Simulation summary

Within PET-MAD-S 1.6 (machine-learned potential), In<sub>4</sub>CuAg<sub>2</sub> (C2/m, monoclinic) is found to have a formation energy of -0.03 eV/atom.
Pb4CdSe2Te3 (Cm) was studied in r²SCAN, where its formation energy equals -0.54 eV/atom.
Within HSE, Cs2GeF2Br2Cl2 (Fmmm) is found to have a formation energy of -1.86 eV/atom.
Within r²SCAN, Nb5Pt (Cmmm) is found to have a formation energy of -0.27 eV/atom.
NbTa<sub>7</sub>C<sub>8</sub> (R-3m, rhombohedral) was studied in r2SCAN-L (remark: doubtful: it includes the strain energy of another functional's geometry), where its formation energy equals -0.68 eV/atom.
Ti2MoCoIr2Si3 (Amm2) was studied in TM (remark: doubtful: it includes the strain energy of another functional's geometry), where its formation energy equals -0.85 eV/atom.
Within optPBE-vdW, NbPd3Zn2 (P4/mmm) (remark: doubtful: it includes the strain energy of another functional's geometry) is found to have a formation energy of -0.46 eV/atom.
Cd<sub>2</sub>Mg<sub>6</sub>KRbP<sub>6</sub> (Fmm2, orthorhombic) was studied in PET-MAD-S 1.6+D3(BJ) (machine-learned potential), where its formation energy equals -0.68 eV/atom.
YLaP<sub>2</sub> (R-3m, rhombohedral) was studied in LDA (remark: doubtful: it includes the strain energy of another functional's geometry), where its formation energy equals -1.60 eV/atom.
Within HSE, AlCoRh<sub>2</sub> (Fm-3m, cubic) (remark: doubtful: it includes the strain energy of another functional's geometry) is found to have a formation energy of -0.86 eV/atom.
Within GGA-PBEsol, Ti<sub>5</sub>Zr<sub>3</sub>N<sub>8</sub> (R-3m, rhombohedral) is found to have a formation energy of -1.88 eV/atom.
GaMn<sub>2</sub>ZrHf<sub>3</sub>Sb<sub>2</sub> (Amm2, orthorhombic) was studied in HSE (remark: not the ground state), where its formation energy equals -0.37 eV/atom.